Compound  Space group  System  Functional  Remark  Electron affinity [eV]
rhombohedral InScSe₂  R3̄m  (112̄0) facet, film thickness 7.7 Å  TASK  -  2.93
monoclinic GaIn₄P₂As₃  C2  (100) facet, film thickness 18.7 Å  DFT (r2SCAN)  -  3.63
TlLaI  -  nanosheet  DFT (r2SCAN)  -  3.49
tetragonal GaAuMg₂Se₄  I4̄2m  (100) facet, film thickness 5.9 Å  hybrid DFT (HSE06)  -  4.04
monoclinic TiBr₂  C2/m  nanosheet, layer count 2  rev-vdW-DF2  -  4.35
hexagonal GaInS₂  P6₃mc  nanosheet, 1-layer  PBEsol+D3(BJ)  doubtful  4.61
tetragonal InMg₂NaSe₄  I4̄2m  (100) facet, film thickness 15.6 Å  hybrid DFT (HSE06)  -  4.07
tetragonal GdKTe₄  P4/nbm  (100) facet, film thickness 10.1 Å  hybrid DFT (HSE06)  -  3.60
GdVO4  I41/a  (001) surface, 11.3 Å film  hybrid DFT (HSE06)  -  3.91
Lu2TiO5  Cmcm  (001) surface, 10.3 Å film  DFT (PBEsol)  -  1.41
orthorhombic WMgCa₂N₄  Pmn2₁  (110) facet, film thickness 9.5 Å  optB86b-vdW  -  1.96
TlCl  Fm-3m  (001) surface, 12.7 Å film  hybrid DFT (HSE06)  -  2.17
monoclinic SnW₄S₁₀  Cm  nanosheet, layer count 2  HSE06+D3(BJ)  doubtful  5.55
orthorhombic Sn₅Mg₃O₈  Cmm2  nanosheet, layer count 2  HLE17  doubtful  3.39
monoclinic TiZrO₄  P2₁  (001) facet, film thickness 15.3 Å  DFT (r2SCAN)  -  1.20
cubic HgF₂  Fm3̄m  (110) facet, film thickness 21.5 Å  hybrid DFT (HSE06)  -  5.65
orthorhombic In₅PAsSb₃  Imm2  (010) facet, film thickness 8.9 Å  DFT (PBEsol)  -  4.07
Pb5S2I6  C2/m  sheet, 3 layers  HSE12s  -  3.87
rhombohedral HgK₄P₂  R3̄m  (112̄0) facet, film thickness 14.0 Å  DFT (PBEsol)  -  2.24
Ge2Si  I41/amd  (101) surface, 3.9 Å film, hydrogen-capped  DFT (r2SCAN)  -  2.81
orthorhombic Pt₆Ge₃Si  Amm2  (010) facet, film thickness 3.5 Å  DFT (r2SCAN)  -  4.84
FeAs4  C2/m  (010) surface, 11.2 Å film  DFT (r2SCAN)  -  4.81
InGa3N4  I-42m  (100) surface, 4.6 Å film  DFT (PBEsol)  -  4.13
monoclinic Al₂GaAsSb₂  Cm  (010) facet, film thickness 6.4 Å  DFT (r2SCAN)  -  4.83
LaAgO  P4/nmm  (100) surface, 6.0 Å film  MS0  -  2.04
tetragonal Cu₂CaGeSe₄  I4̄2m  (100) facet, film thickness 12.2 Å  HSE12s  -  3.70
YTaN2O  Pmc21  (110) surface, 6.3 Å film  TASK  -  3.00
Y2CrMnO6  P21/c  (010) surface, 11.3 Å film  hybrid DFT (HSE06)  not the ground state  3.35
monoclinic Cd₂PbSe₃  C2/c  (010) facet, film thickness 12.3 Å  hybrid DFT (HSE06)  -  3.81
monoclinic GeSSe  P2₁/c  nanosheet, 1-layer  HSE06+D3  -  3.33
Fr2HCl  R-3m  (10-10) surface, 8.2 Å film  GAM  -  1.33
orthorhombic SnSeTe  Pnma  (010) facet, film thickness 8.0 Å  WC  -  4.36